Compound	Symmetry	Functional	Result
ReCeBa2O6	#12	HSE06	calculated band gap 1.35 eV
CaGaNpCl6	P-31c	r²SCAN+U	saturation magnetization 0.17 T
HfZrRu	I4mm	r²SCAN	average net Bader charge per Hf atom 0.79 e; average net Bader charge per Zr atom 0.97 e; average net Bader charge per Ru atom -1.68 e
KTl2VCl6	R-3	r²SCAN+U+rVV10	nearest-neighbour V–Cl distance 2.39 Å; nearest-neighbour K–Cl distance 3.01 Å; nearest-neighbour Tl–Cl distance 3.21 Å
Zr4MgSe8	#12	r²SCAN	4d orbital population per Zr atom (occupied states) 2.8; 4p orbital population per Se atom (occupied states) 4.6; Se 4p-band center vs. E_F (occupied states) -3.68 eV
MnPbBr6	#162	r²SCAN+U+rVV10	nearest-neighbour Mn–Br distance 2.49 Å; nearest-neighbour Pb–Br distance 3.01 Å
K2Co3S4	Fmmm	r²SCAN	3p orbital population per K atom (occupied states) 6.0; centroid of the occupied K 3p PDOS (E_VBM = 0) -14.17 eV; 3d orbital population per Co atom (occupied states) 7.7; centroid of the occupied Co 3d PDOS (E_VBM = 0) -1.42 eV; 3p orbital population per S atom (occupied states) 4.7; centroid of the occupied S 3p PDOS (E_VBM = 0) -3.69 eV
AgCmSe2	#113	r²SCAN+rVV10 shifted to the HSE06 gap	ordinary-ray index of refraction at a wavelength of 589 nm 3.21; refractive index along the c axis at 589 nm 3.19